DFT results

* the reaction SiH3Cl* → SiH3* + Cl* on Ni/Si-terminated NiSi(111) precovered with 1.9 (EtCp) per nm², 1.54 nm² cell: r2SCAN+rVV10//rev-vdW-DF2 (remark: the same calculation in rev-vdW-DF2 missed its lab check on clean surfaces' barriers; an adsorbed state may be short-lived) activation barrier from the adsorbed reactant 0.22 eV
* the reaction SiH3N(CH3)2* → N(CH3)2* + SiH3* on Si-terminated tetragonal MoSi2(112) precovered with 8.1 CO per nm², 1.24 nm² cell: optB88-vdW//rev-vdW-DF2 (remark: the same calculation in rev-vdW-DF2 missed its lab check on clean surfaces' barriers; the surface itself rearranges; the layer rearranges into a lower form than its reference; the layer has a lower arrangement that the search missed; counts from the reactant's rearranged layer; the top may be too high, as its layer is in a higher form than the reactant's; may include a further rebuilding of the surface) activation barrier from the adsorbed reactant 2.75 eV